First-principles data

Within DFT-r2SCAN, Ru at the Σ11 (332)[1-10] symmetric tilt grain boundary in bcc Mo (1 solute atom per 0.93 nm²) (remark: only its sign was checked against measurements) is found to have a Rice-Wang strengthening energy per solute atom (positive = strengthening, negative = embrittling), solute in its most stable site on either fracture surface of 0.54 eV and a ΔW_sep (solute at its lowest-energy fracture-surface site) of 0.09 J m⁻².